Computed values

Compound; Symmetry; Case; Functional; First inflection point of the O K-edge with a full core hole [eV]; Photon energy of the first O K-edge NEXAFS peak (FCH) [eV]; Full-core-hole (FCH) O 1s photoabsorption cross section at the lowest-energy peak [Mb]; O K-edge XANES main peak position with a full core hole [eV]
Ga3OCl5; P-1; element: O, hole: whole; r²SCAN, with a whole hole; 533.3; 533.8; 1.542; 536.8
Cu₃O₄V; No. 121; element: O, hole: whole; r²SCAN, with a whole hole; 531.0; 531.5; 0.840; 532.7